Computed values

With DFT-LDA, we obtain for Sn2Se3 in R-3m (remark: without LO-TO splitting) a top zone-centre optical mode of 209 cm⁻¹.

With r2SCAN meta-GGA, we obtain for Y2VPt3 in R-3m a volume of 18.7 Å³/atom.

With DFT (PBEsol), we obtain for Sc2GaAlN4 in I-4 a zero-frequency electronic refractive index (directional average) of 2.497 and a double refraction (n_e − n_o) of -0.024.

Calculations on Hf2TiRh9 in P-3m1 with DFT (PBEsol) yield an average DOS within approximately ±0.4 eV of the Fermi level of 0.905 states/eV per atom, a Hill shear modulus of 132.1 GPa, an isotropic Young's modulus in the Voigt–Reuss–Hill (VRH) scheme of 337.0 GPa, an elastic modulus C11 of 454.0 GPa, an elastic modulus C12 of 162.8 GPa and an elastic modulus C13 of 134.2 GPa.

With PBEsol+SOC, we obtain for Rh2Ni3 in I4/mmm an average DOS within approximately ±0.2 eV of the Fermi level of 1.779 states/eV per atom, a maximum site-projected spin moment of 0.676 μB and a maximum magnitude of the site-projected orbital moment of 0.055 μB.

Calculations on CdPbGeO4 in Pmc2_1 (-0.8% biaxial strain in the (100) plane) with DFT-LDA yield an average DOS within approximately ±0.4 eV of the Fermi level of 0.133 states/eV per atom.

Calculations on Cd3ZnS3Te in Pm (+0.5% biaxial strain in the (010) plane) with DD-r2SCANH yield a computed bandgap energy of 2.12 eV.

With r2SCANh, we obtain for AuCu2PSe4 in I-42m a volume of 21.5 Å³/atom.

With HSEsol, we obtain for PNO in I212121 a computed bandgap energy of 6.75 eV.

Calculations on Ru3Ir2Ag in P3m1 with DFT (PBEsol) yield a formation energy of 0.14 eV per atom.

With DFT (PBEsol), we obtain for Sc2SbTe in R-3m a ρ(300 K) of 23.8 uOhm cm.

With r2SCAN meta-GGA, we obtain for ordered CdS0.75Te0.25 in Cm a volume of 27.6 Å³/atom.

Calculations on YZr2Rh3 in P4/mmm with r2SCAN meta-GGA yield a volume of 18.6 Å³/atom.

With r2SCAN+SOC, we obtain for Au3Sn6BiSb2 in C2/m (-1.5% uniaxial strain along [001]) an average DOS within approximately ±0.4 eV of the Fermi level of 0.429 states/eV per atom.

With SevenNet-l3i5+D3(BJ) (machine-learned potential), we obtain for Zn2ZrTiO6 in R3 a formation energy of -2.46 eV per atom.

Calculations on K3Sc3TeSe5 in Cm with r2SCAN meta-GGA yield a volumetric mass density of 3.943 g cm⁻³, a mean distance to the closest neighbouring atom of 2.856 Å, a unit-cell edge length a of 7.012 Å, a lattice constant b of 12.14 Å, a cell parameter along the c axis of 8.012 Å and a β (conventional cell) of 107.0 °.